Simulation summary

| compound | case | theory | F-N separation at the saddle point (bond broken in the reaction) [angstrom] | lower bound on ν‡, the imaginary frequency at the saddle point [cm-1] |
|---|---|---|---|---|
| uncovered monoclinic ZrO$_2$ ($\bar{1}$11) | etch step NF3(g) → 2 F (each on 1 Zr) + F (on 2 Zr) + N (on 1 O), which forms NO, with the surface's Zr-O and Zr-O parted, where the NO is held as a cation (NF3 breaking its N-F bond), lateral cell area of 1.33 nm² | r2SCAN+rVV10 | 1.71 | 177 |